VCoAl2 (P4/mmm); r²SCAN; volume per atom 12.7 Å³/atom
cubic Y6MgSe8 (Fm-3m); r2SCAN+rVV10; volume per atom 24.8 Å³/atom
orthorhombic Ba2Mg3In4 (Cmce); r²SCAN; volume per atom 29.7 Å³/atom
trigonal TlMnInBr6 (P-31c); r2SCAN+U+rVV10; volume per atom 32.8 Å³/atom
monoclinic La8GaSn2 (C2/m); r²SCAN; volume per atom 32.7 Å³/atom
orthorhombic CuHg3S4 (Pmn2_1); r²SCAN; volume per atom 23.4 Å³/atom
rhombohedral KErIn2Br6 (R3); r2SCAN+rVV10; volume per atom 35.3 Å³/atom
monoclinic Sr3Pt2In3 (C2/m); r²SCAN; volume per atom 28.6 Å³/atom
tetragonal EuRuRhGe2 (I-4m2); r²SCAN; volume per atom 18.4 Å³/atom
tetragonal Hf2RhGe2 (P4/mbm); r²SCAN; volume per atom 17.1 Å³/atom
tetragonal Ta2RuB2 (P4/mbm); r²SCAN; volume per atom 11.8 Å³/atom
Ba2CoRhO6 (I4/mmm); r2SCAN+U; volume per atom 12.8 Å³/atom
orthorhombic La6Au5Ge (Immm); r²SCAN; volume per atom 26.8 Å³/atom
monoclinic CsTl2WBr8 (P2/m); r2SCAN+U+rVV10; volume per atom 33.9 Å³/atom
Ca2Pt6Ge3 (P-62m); r²SCAN; volume per atom 18.4 Å³/atom
tetragonal Ba2Mg4In3Al (P-4m2); r²SCAN; volume per atom 29.3 Å³/atom